We ran r2SCANh on strontium indate (SrIn2O4) [P63, no. 173] and found that its clamped-ion dielectric permittivity ε(∞) is 3.53, its frequency of the lowest Γ-point optical mode is -82 cm^-1 and its highest optical phonon frequency for q → 0 including the nonanalytic term is 779 cm^-1.

We ran PBE0 on Ca2 O10 Si2 Ti1 Zr1 [P-1, no. 2] and found that its clamped-ion dielectric permittivity ε(∞) is 3.49, its frequency of the lowest Γ-point optical mode is 91 cm^-1 and its highest optical phonon frequency for q → 0 including the nonanalytic term is 1037 cm^-1.

We ran r2SCAN on CsHg2Br5 [P21/m] and found that its clamped-ion dielectric permittivity ε(∞) is 3.91.

We ran HSE06, on the structure from r2SCAN+U on double perovskite strontium copper tellurate and found that its clamped-ion dielectric permittivity ε(∞) is 3.92.

When In2 P4 Sn1 Zn1 [I-42m, no. 121] is calculated with r2SCAN, the clamped-ion dielectric permittivity ε(∞) is 10.07.

We ran r2SCAN on As1 Bi3 Te6 [R3m, no. 160] and found that its clamped-ion dielectric permittivity ε(∞) is 27.95.

We ran r2SCAN on NbCoGe [F-43m] and found that its clamped-ion dielectric permittivity ε(∞) is 20.47, its frequency of the lowest Γ-point optical mode is 233 cm^-1, its highest optical phonon frequency for q → 0 including the nonanalytic term is 349 cm^-1 and its mean wavenumber of the polar vibrational modes is 280 cm^-1.

When Ga2Mo3O12 [Pbcn] is calculated with r2SCAN+U, the clamped-ion dielectric permittivity ε(∞) is 3.24.

We ran HSE06 on Al1 C1 O1 Sc1 [P63mc, no. 186] and found that its clamped-ion dielectric permittivity ε(∞) is 6.39, its frequency of the lowest Γ-point optical mode is 130 cm^-1 and its highest optical phonon frequency for q → 0 including the nonanalytic term is 834 cm^-1.

We ran r2SCANh on scheelite strontium tungstate [I41/a, no. 88] and found that its clamped-ion dielectric permittivity ε(∞) is 3.26, its frequency of the lowest Γ-point optical mode is 76 cm^-1 and its highest optical phonon frequency for q → 0 including the nonanalytic term is 951 cm^-1.

We ran HSE06, on the structure from r2SCAN on CuV2O6 [P-1] and found that its clamped-ion dielectric permittivity ε(∞) is 4.49.

We ran r2SCAN on As1 Cu1 Ga2 S2 [I-4m2, no. 119] and found that its clamped-ion dielectric permittivity ε(∞) is 9.41, its frequency of the lowest Γ-point optical mode is 74 cm^-1, its highest optical phonon frequency for q → 0 including the nonanalytic term is 349 cm^-1 and its mean wavenumber of the polar vibrational modes is 254 cm^-1.